AlN/GaN(0001) heterojunction with an interfacial Bi_N defect, 0.71×10¹⁴ per cm² by r2SCAN → segregation energy from bulk GaN 0.00 eV, segregation energy from bulk AlN -1.78 eV
Co impurity at the Ni site of the NiSi(101)/Si(111) heterointerface, 1.95×10¹⁴ per cm² by HSE06 (remark: an idealized interface; the same calculation in r2SCAN failed its lab check) → segregation energy from bulk NiSi -0.17 eV, ΔΦBn (doped − undoped) 0.05 eV
Ti impurity at the Ni site of the NiGe(010)/Ge(001) heterointerface, 0.78×10¹⁴ per cm² by r2SCAN (remark: an idealized interface; this method failed its lab check) → segregation energy from bulk NiGe -0.71 eV
silver contact on silicon, Ag(111)/Si(111), with boron replacing silicon at the interface, 1.95×10¹⁴ per cm² by r2SCAN (remark: a nearly equal site gives another shift; an idealized interface; this method failed its lab check) → solute segregation energy ΔE_seg referenced to a bulk-like site in Si -0.25 eV, ΔΦBn (doped − undoped) -0.08 eV
GaP/Si(001) heterojunction with Se replacing an interfacial Si atom, 1.69×10¹⁴ per cm² by r2SCAN → solute segregation energy ΔE_seg referenced to a bulk-like site in Si -0.16 eV
In replacing Si at the interface between C49-TiSi2(131) and Si(111), 1.3×10¹⁴ per cm² by HSE06 (remark: a nearly equal site gives another shift; an idealized interface; the same calculation in r2SCAN failed its lab check) → solute segregation energy ΔE_seg referenced to a bulk-like site in Si -1.43 eV, segregation energy referenced to the C49-TiSi2 interior (negative favours the interface) -1.15 eV, E_bulk(impurity in C49-TiSi2) − E_bulk(impurity in Si) -0.28 eV, ΔΦBn (doped − undoped) -0.32 eV
gallium impurity on the Si site at an abrupt Si(110)/SiO2 interface, 0.8×10¹⁴ per cm² by r2SCAN (remark: an idealized interface; this method failed its lab check) → solute segregation energy ΔE_seg referenced to a bulk-like site in Si -0.08 eV
In in place of Si at the interface of NiSi(001) on Si(001), 1.12×10¹⁴ per cm² by HSE06 (remark: the contact is strongly strained; an idealized interface; the same calculation in r2SCAN failed its lab check) → solute segregation energy ΔE_seg referenced to a bulk-like site in Si -1.75 eV, segregation energy from bulk NiSi -1.06 eV, relative solute energy in bulk NiSi (solute in bulk Si taken as zero) -0.69 eV